Calculated properties

According to DFT-HSE06, IrCo2CuAl4 [R-3m] (remark: doubtful: the cells may be in different spin or electronic states, so their differences needn't come from the stated change) has a V/N of 12.2 Å^3/atom.

According to DFT-HSE06, NiPtIr12 [P-1] has a V/N of 13.9 Å^3/atom.